alpha-Ca, +3% uniaxial strain along [111] / OFR2 / mean density of states in a window of roughly ±0.2 eV centred on EF: 1.202 states/eV per atom / mean magnitude of the group velocity on the Fermi surface: 4.307 10⁵ m/s / direction-averaged Drude plasma frequency: 4.614 eV / in-plane Drude plasma frequency: 4.686 eV / free-carrier plasma energy in the c direction: 4.466 eV / ρ × λ (directional average): 12.19 10⁻¹⁶ Ω m²
Cd2ZnTe3 (cadmium zinc telluride) [P3m1], +1% biaxial strain in the (0001) plane / GGA-PBEsol / atomic volume: 32.4 A^3/atom
Li2PbGeSe2S2 [Fmm2] / GGA-PBEsol / mean high-frequency relative permittivity: 9.045 / directionally averaged long-wavelength refractive index: 3.007
AuRhS2 (gold rhodium sulfide) [R-3m] / r²SCAN / lattice parameter along the a axis: 3.548 Å / cell length c: 20.90 Å / volumetric mass density: 7.960 g/cm3 / ⟨dNN⟩: 2.315 Å / average distance between Rh and its 6 nearest neighbours: 2.367 Å
Na2MgSnBr6 (sodium magnesium tin bromide) [R3] / MACE-MPA-0 (machine-learned potential) / lowest q = 0 optical phonon frequency ν_opt (minus sign if imaginary): 47.23 cm^-1
Au2AgGa intermetallic [R-3m] / LDA / atomic volume: 16.3 A^3/atom
ScInCdAl [Pmmm] / r²SCAN (remark: without LO-TO splitting) / highest Γ-point phonon frequency: 257 cm^-1
MgZnO2 (magnesium zinc oxide) [P-4m2] / PET-OMat-S (machine-learned potential) / atomic volume: 12.3 A^3/atom
BaZn2AgGa intermetallic [I4mm] / PET-OMAD-S (machine-learned potential) / formation energy per atom: -0.25 eV atom⁻¹
BaSrPt2O6 (barium strontium platinum oxide) [Amm2] / MACE-MPA-0 (machine-learned potential) / formation energy per atom: -1.58 eV atom⁻¹
Ta2RuAl intermetallic [Immm] / r²SCAN / formation energy per atom: -0.37 eV atom⁻¹
Sc2PtPd intermetallic [P4/mmm] / GGA-PBEsol (remark: without LO-TO splitting) / highest Γ-point phonon frequency: 303 cm^-1
Lu4Au3Li intermetallic [P4/mmm] / PET-OMat-S (machine-learned potential) / elastic tensor component C44: 31.11 GPa / VRH Poisson's ratio: 0.312 / polycrystalline P-wave velocity: 2.830 km/s / transverse elastic wave velocity in the polycrystal: 1.478 km/s / Debye characteristic temperature from elastic data: 174.9 K
Hf2Pd2LiAg [Amm2] / r²SCAN / volumetric mass density: 11.02 g/cm3 / ⟨dNN⟩: 2.755 Å / lattice parameter along the a axis: 4.855 Å / lattice parameter b: 4.873 Å / cell length c: 8.721 Å / average Hf-site bond length (10 nearest neighbors): 2.851 Å
RhPtAl2 intermetallic [Pmmm] / HSE / calculated electronic band gap: 0.00 eV
Ba2Sr2Ti2Se7S [P1] / GGA-PBEsol / electron band mass: 1.05 m0